Computed values

SevenNet-0 (machine-learned potential) gives a neutral Te vacancy (VTe) in magnesium telluride [R-3m] (Mg-rich limit, 28-atom supercell) (remark: doubtful: it includes the strain energy of another functional's geometry) a formation energy E_f of 1.2 eV.
DFT (LDA) gives a neutral Ca vacancy (VCa) in YMg5Ca2 [I4/mmm] (32-atom simulation cell, with respect to the elemental phases) (remark: doubtful: it includes the strain energy of another functional's geometry) a formation energy E_f of 1.7 eV.
MACE-MPA-0 (machine-learned potential) predicts that a neutral N vacancy (next to 3 Al and 1 Ga) in GaAl6BN8 [F-43m] (32-atom cell, from the pure elements) has a formation energy E_f of 4.1 eV.
r²SCAN+SOC predicts that a neutral Zn vacancy (VZn) (4-fold site) in Zn2Pd2Ca [I4/mmm] (30-atom simulation cell, with respect to the elemental phases) (remark: doubtful: it includes the strain energy of another functional's geometry) has a formation energy E_f of 1.2 eV.
r²SCAN+D3(BJ)-ATM predicts that a neutral K vacancy (VK) in Pd3K2Se4 [Fddd] (36-atom simulation cell, with respect to the elemental phases) has a formation energy E_f of 3.0 eV.
mBEEF gives a neutral Rh-on-Hf antisite (RhHf) (next to 9 Hf and 4 Rh) in CuRhHf4 [P4/mmm] (24-atom simulation cell, with respect to the elemental phases) (remark: doubtful: it includes the strain energy of another functional's geometry) a formation energy E_f of 0.3 eV.
DFT-PBEsol predicts that a neutral Ga-on-Te antisite (GaTe) in Ga2MnS3Te [P1] (35-atom simulation cell, with respect to the elemental phases) has a formation energy E_f of 1.6 eV.
PET-OMAD-S (machine-learned potential) gives a neutral Sr-on-Rh antisite (SrRh) in Ga2NiRhSr [I-4m2] (25-atom simulation cell, with respect to the elemental phases) a formation energy E_f of 3.5 eV.
DFT-PBEsol predicts that a neutral Rh-on-Sb antisite (RhSb) in GaRhSb [F-43m] (24-atom simulation cell, with respect to the elemental phases) has a formation energy E_f of 1.2 eV.
DFT-HSE06 gives a neutral Mo vacancy (VMo) (next to 2 S and 4 Se) in Mo3NbS3Se5 [Cm] (24-atom simulation cell, with respect to the elemental phases) (remark: doubtful: it includes the strain energy of another functional's geometry) a formation energy E_f of 5.8 eV.
PET-OMAD-S (machine-learned potential) gives a neutral B interstitial (B_i) in Ga3MgBa [I-4m2] (25-atom simulation cell, with respect to the elemental phases) a formation energy E_f of 1.7 eV.
r²SCAN+SOC gives a neutral Mo vacancy in Mo6BiSe8 [R-3] (30-atom cell, from the pure elements) (remark: doubtful: it includes the strain energy of another functional's geometry) a formation energy E_f of 2.1 eV.